formula, space group, method, average nearest-neighbor distance at the 6-coordinate In site [angstrom]
Na₂InFeO₄, P2/m, DFT (r2SCAN), 2.180
NaLiInSbS4, P2/m, hybrid DFT (HSE06), 2.636
InGaO₃, C2/c, hybrid DFT (HSE06), 2.181
ScInTa₂O₈, P2, DFT (r2SCAN), 2.168
thortveitite-type In₂Si₂O₇, -, hybrid DFT (HSE06), 2.174
Sn₂BiInSe₂S₃, Cm, DFT-PBEsol, 2.734
La₂ScInO₆, C2/m, hybrid DFT (HSE06), 2.157
InSbSe₄, C2/m, rVV10, 2.822